According to RPBE + dilute-defect thermodynamics, one added atom of zirconium in AlZr₃ (Pm3̄m, #221) (in an Al site, the original Al pushed off it) (remark: not checked against measurements; a host atom left its site as it relaxed) has an effective formation energy at low temperature (stoichiometric crystal) of 4.04 eV.

At the r2SCAN + dilute-defect thermodynamics level, one added atom of silicon in NiSi₂ (nickel disilicide) (Fm3̄m, #225) (in a Ni site, the original Ni pushed off it) (remark: not checked against measurements; the real crystal may never be dilute in its defects) shows an effective formation energy at low temperature (stoichiometric crystal) of 4.07 eV.